{"compound": "ordered In0.75Ga0.25Sb", "space_group": "I-42m", "system": "+2% axial strain in the [110] direction", "method": "r2SCAN meta-GGA", "cell volume per atom [Å³/atom]": 33.9}
{"compound": "Zr3Ti3CoSeS", "space_group": "P-6", "method": "MACE-MPA-0 (machine-learned potential)", "B_0 [GPa]": 145}
{"compound": "Cr4Fe2AlGa", "space_group": "Pmmn", "system": "under biaxial strain of -3% in the (010) plane", "method": "PET-OMAD-S (machine-learned potential)", "cell volume per atom [Å³/atom]": 10.8}
{"compound": "CdHg3Zn4Se8", "space_group": "P3m1", "system": "under biaxial strain of +0.8% in the (10-10) plane", "method": "r2SCAN meta-GGA", "E_strained − E_unstrained [meV per atom]": 0.914, "⟨σ_∥⟩ (tension positive) [GPa]": 0.705}
{"compound": "Pb4Sn3S7", "space_group": "Imm2", "method": "HSE06 hybrid DFT", "theoretical energy band gap [eV]": 0.23}
{"compound": "Ag7Cu", "space_group": "R-3m", "method": "DFT (PBEsol)", "density of states within about 0.2 eV of the Fermi energy [states/eV per atom]": 0.265}
{"compound": "Fr3KBr4", "space_group": "Cmmm", "method": "r2SCAN meta-GGA", "remark": "doubtful", "hole effective mass m_h* harmonically averaged over directions [mₑ]": 1.437}
{"compound": "Ti3Te4", "space_group": "R-3", "system": "under biaxial strain of +2% in the (0001) plane", "method": "r2SCAN meta-GGA", "strain perpendicular to the (0001) plane [%]": -2.312}
{"compound": "Pt4NiCu3", "space_group": "P4/mmm", "system": "-1.5% axial strain in the [100] direction", "method": "r2SCAN meta-GGA", "density of states within about 0.2 eV of the Fermi energy [states/eV per atom]": 0.651, "DOS spin polarization near E_F [%]": -34.37, "highest spin moment of any atom [Bohr magnetons]": 1.089, "E_strained − E_unstrained [meV per atom]": 1.315, "uniaxial stress σ (positive in tension) [GPa]": -2.059}
{"compound": "InSc3N4", "space_group": "R3m", "method": "DFT (PBEsol)", "cell volume per atom [Å³/atom]": 14.5}
{"compound": "Rh4NiCu5", "space_group": "P3m1", "system": "+1% biaxial strain parallel to (0001), zero out-of-plane strain", "method": "HSE06 hybrid DFT", "density of states within about 0.2 eV of the Fermi energy [states/eV per atom]": 0.411, "DOS spin polarization near E_F [%]": -9.66, "highest spin moment of any atom [Bohr magnetons]": 1.205}
{"compound": "ordered Ga0.5Al0.5As", "space_group": "P-4m2", "method": "AM05", "hole effective mass m_h* harmonically averaged over directions [mₑ]": 0.158}